Calculated properties

1. reaction CH<sub>3</sub>CH(C)NCHC* + O* → CH<sub>3</sub>C(C)NCHC* + OH* on the Ni(111) surface: rev-vdW-DF2 C-H separation at the saddle point for the dissociating bond 1.36 Å, TS H···O distance (bond formation) 1.31 Å, ν‡ (magnitude of the imaginary frequency, fixed slab) 1438 cm-1, net atomic Bader charges summed over the adsorbate in the transition state -1.42 e, ZPVE correction to the forward barrier height -0.17 eV
2. pyridine adsorbed on bare TiN(100), molecular adsorption, coverage 0.86 nm⁻²: r2SCAN+rVV10 (remark: this method missed its lab check) adsorption energy (negative if bound) -1.34 eV
3. La(iPrCp)3 adsorbed on α-cristobalite SiO2(101) with 4.9 single silanols per nm², molecular adsorption, coverage 0.61 nm⁻²: r2SCAN+rVV10 (remark: this method missed its lab check) adsorption energy (negative if bound) -1.53 eV
4. 4H-SiC (P63mc), As on Si's site next to interstitial N, 4H polytype, charge +1, spin 1/2, on the quasi-cubic site of Si, about C1 symmetry, nucleus: C with 4 Si at 1.85 to 1.90 Å, 2.76 Å from the atom with the most spin: PBEsol on HSE06 geometries isotropic ¹³C hyperfine coupling constant 14.8 MHz, dipolar part of the ¹³C hyperfine interaction, (A∥ − A<sub>iso</sub>)/2 2.78 MHz, Voronoi spin population of the atom 0.027 electrons
5. aqueous cleavage of the Si-H bond of Si(OSiH3)3-H (a cluster model of silicon's native oxide) by water, 3 additional explicit water molecules, pure water, associative mechanism: LC-ωPBE-D3(BJ)/SMD//B3LYP-D4 (remark: this method missed its lab check) ΔG‡ at 25 °C (maximum rise in G from the reactants or any prior minimum) 112.8 kJ/mol, lg(k/s⁻¹) per bond from Eyring theory in pure H2O at 25 °C -7.0
6. B2/RuSi(110) (CsCl-type, Ru/Si-terminated): optB88-vdW//rev-vdW-DF2 (remark: the same calculation in rev-vdW-DF2 missed its lab check) ΔE<sub>form</sub> (ref. BH<sub>3</sub>(g) and H<sub>2</sub>(g)) -0.49 eV
7. HfZrO4 (Pc), F on O's site next to a vacancy of O, polar orthorhombic phase, Hf and Zr in alternate (001) planes, charge -3, on the O site with 2 Hf at 2.04 to 2.13 Å and 1 Zr at 2.17 Å and the O site with 2 Zr at 2.04 to 2.16 Å and 1 Hf at 2.13 Å: r2SCAN q<sub>Bader</sub>(Zr) for one atom 1.1 Å from the defect center 1.37 e, q<sub>Bader</sub>(O) for one atom 2.1 Å from the defect center -1.36 e, q<sub>Bader</sub>(O) for one atom 2.3 Å from the defect center -1.33 e, q<sub>Bader</sub>(Hf) for one atom 2.4 Å from the defect center 2.05 e, q<sub>Bader</sub>(Zr) for one atom 2.8 Å from the defect center 2.10 e, q<sub>Bader</sub>(Zr) for one atom 2.9 Å from the defect center 2.65 e
8. free-standing InSe monolayer with Sn at the Se site: dielectric-dependent range-separated hybrid r2SCAN (remark: such values missed their lab check) transition level ε(+/0) measured from the VBM 0.77 eV, transition level ε(+/0) measured down from the CBM 2.40 eV, vacuum-referenced (+1/0) charge transition level -6.17 eV, transition level ε(0/-) measured from the VBM 2.33 eV, transition level ε(0/-) measured down from the CBM 0.85 eV, vacuum-referenced (0/-1) charge transition level -4.62 eV